| Compound | Symmetry | Functional | Average interband contribution to Im(ε) in the 800–2500 nm range |
|---|---|---|---|
| Co2Si3 | P-3m1 | DFT-r2SCAN | 18 |
| Nb3 Pt1 Ta4 | P4/mmm | DFT-r2SCAN | 46 |